Compound & Space group & Case & Method & Remark & Result \\
\hline
CaRu$_{2}$GeAs & I4mm & +1% (100) biaxial strain & optB88-vdW & - & DOS near E$_{F}$ (about ±0.2 eV) 0.578 states/eV per atom; strain energy E$_{s}$ 1.935 meV per atom; mean biaxial stress (tension positive) 1.625 GPa \\
LaCo$_{2}$GeSi & I4mm & - & DFT-PBEsol & - & E$_{f}$ -0.7 eV atom⁻¹ \\
MoRu$_{5}$Si$_{4}$ & P4/mmm & - & PET-MAD-S 1.6 (machine-learned potential) & without LO-TO splitting & highest phonon wavenumber at q = 0 (without LO–TO splitting) 439 cm^-1 \\
Sn$_{7}$Sb & I$\bar{4}$2m & in the Sn$_{7}$Ge lattice & DFT-PBEsol & - & DOS near E$_{F}$ (about ±0.2 eV) 0.460 states/eV per atom \\
HfCo$_{2}$Cu & P4/mmm & - & MACE-MPA-0 (machine-learned potential) & - & c$_{44}$ 109.8 GPa; Hill-averaged Poisson ratio 0.299; longitudinal wave velocity of the polycrystalline aggregate 5.083 km/s; v$_{t}$ (polycrystal) 2.723 km/s; elastic Debye temperature θ$_{D}$ 383.2 K \\
Mo4TeSSe6 & Cm & - & rVV10 & - & hole effective mass (harmonic mean over directions) 1.004 m_e; polycrystalline shear modulus in the Voigt-Reuss-Hill approximation 30.47 GPa; Young's modulus (Voigt–Reuss–Hill average) 75.71 GPa; maximum zone-centre phonon frequency ω$_{max}$ of the modelled cell 381.0 cm^-1; energy of mixing ΔE$_{mix}$ (reference states: Mo$_{2}$SSe$_{3}$ and Mo$_{2}$TeSe$_{3}$, both in space group C2/m) 2.043 meV per atom; Hill-averaged Poisson ratio 0.242 \\
PbZn$_{4}$SSe$_{4}$ & I$\bar{4}$m2 & - & DFT (LDA) & doubtful: it includes the strain energy of another functional's geometry & E$_{f}$ -0.6 eV atom⁻¹ \\
MoV$_{2}$S$_{6}$ & R$\bar{3}$ & - & r²SCAN-L & - & calculated electronic band gap 0.0 eV \\
CaLaNi2Si4 & Amm2 & +2% biaxial strain in the (100) plane & SevenNet-l3i5 (machine-learned potential) & - & strain energy E$_{s}$ 6.474 meV per atom; mean biaxial stress (tension positive) 2.844 GPa \\
V$_{3}$Ag & Cmmm & - & DFT (LDA) & without LO-TO splitting & highest phonon wavenumber at q = 0 (without LO–TO splitting) 275 cm^-1 \\
NbNi2 & C2/m & - & PBEsol+DMFT & - & highest long-lived on-site d-electron moment in the paramagnetic (PM) phase 0.115 μB; highest instantaneous on-site magnetic moment of the d electrons 1.746 μB; quasi-particle mass in units of the bare band mass 1.297 \\
Ag2MgHgF6 & R-3 & - & DD-PBE0 & - & calculated electronic band gap 4.7 eV \\
TaMoN$_{2}$ & Pmm2 & - & r²SCAN+SOC & - & DOS near E$_{F}$ (about ±0.2 eV) 0.373 states/eV per atom; ⟨v$_{F}$⟩ 4.502 10⁵ m/s \\
NaCd$_{2}$GaO$_{4}$ & I$\bar{4}$2m & - & DFT-HSE06 & - & volume 15 Å^3/atom \\
α-Bi$_{2}$SeO$_{5}$ & Aem2 & - & r²SCAN+D3(BJ)-ATM+SOC & - & calculated E$_{g}$^dir 3.071 eV \\
Rb$_{3}$AuCl$_{2}$ & Immm & - & SG4 & - & calculated electronic band gap 3.3 eV \\
WTaPd$_{4}$ & P4/mmm & - & DFT-r2SCAN & - & calculated electronic band gap 0.0 eV \\
In$_{3}$Al$_{4}$As$_{7}$ & R3m & - & DFT-r2SCAN & - & conduction-band effective mass 0.08 m_e \\
Zn$_{5}$Ag$_{3}$Al$_{4}$ & Cm & - & SOGGA & doubtful: the cell and its end members may not have kept one structure & energy of mixing ΔE$_{mix}$ (reference states: Ag$_{2}$Al and Zn$_{2}$Al, both in space group Cmcm) -19.25 meV per atom \\
MoSnPt$_{2}$Se$_{8}$ & P2/m & - & r²SCAN+rVV10 & - & volume 23 Å^3/atom \\
AgCuF$_{6}$ & R$\bar{3}$ & - & HISS & - & bulk modulus 31 GPa \\
NaLiLaYTe4 & P2/m & - & DFT-PBEsol & - & hole effective mass (harmonic mean over directions) 0.569 m_e; polycrystalline shear modulus in the Voigt-Reuss-Hill approximation 18.56 GPa; Young's modulus (Voigt–Reuss–Hill average) 46.72 GPa; maximum zone-centre phonon frequency ω$_{max}$ of the modelled cell 202.9 cm^-1; energy of mixing ΔE$_{mix}$ (reference states: Li$_{2}$LaYTe$_{4}$ and Na$_{2}$LaYTe$_{4}$, both in space group P2/m) -0.660 meV per atom; Hill-averaged Poisson ratio 0.259 \\
LiIn$_{2}$SbTe$_{2}$ & I$\bar{4}$m2 & - & DFT-HSE06 & - & min. optical phonon freq. at Γ (imag. as negative) 41.69 cm^-1 \\
Sn$_{5}$GeSi$_{3}$C$_{3}$ & Cm & - & DFT-HSE06 & - & DOS near E$_{F}$ (about ±0.4 eV) 0.053 states/eV per atom \\
TiNiAl2 & Cmcm & - & PET-OMAD-S (machine-learned potential) & - & polycrystalline shear modulus in the Voigt-Reuss-Hill approximation 63.73 GPa; Young's modulus (Voigt–Reuss–Hill average) 164.0 GPa; Hill-averaged Poisson ratio 0.287; longitudinal wave velocity of the polycrystalline aggregate 6.747 km/s; v$_{t}$ (polycrystal) 3.690 km/s; elastic Debye temperature θ$_{D}$ 505.4 K \\
CsTlO$_{2}$ & R3m & - & SOGGA & doubtful & ε$_{∞}$ (isotropic average) 5.629; static refractive index n(0) averaged over directions 2.373 \\
HfPt2Zn & P4/mmm & - & DFT-r2SCAN & doubtful & ⟨v$_{F}$⟩ 4.731 10⁵ m/s \\
K$_{4}$H$_{2}$SeSI$_{2}$ & Pm & - & DD-RSH-CAM & - & calculated electronic band gap 6.0 eV \\
AgGaTe2 & I-42d & - & optB88-vdW & doubtful: the pseudopotential, basis or grid may have caused an error & min. optical phonon freq. at Γ (imag. as negative) 33.12 cm^-1 \\
Ag$_{2}$GaBS$_{4}$ & I$\bar{4}$ & - & MVS & - & conduction-band effective mass 0.25 m_e \\
Zr$_{2}$Sn & I4/mcm & - & DFT-r2SCAN & - & E$_{f}$ -0.5 eV atom⁻¹ \\
Ga$_{2}$BAlN$_{3}$As & Pm & - & DFT-HSE06 & - & v$_{t}$ (polycrystal) 4.567 km/s; elastic Debye temperature θ$_{D}$ 662.2 K \\